Compound  Symmetry  Case  Method  Atomic volume [Å3/atom]
tetragonal ZnRu₄V₂Si  P4/nmm  under biaxial strain of +3% in the (100) plane  MACE-MPA-0 (machine-learned potential)  13.8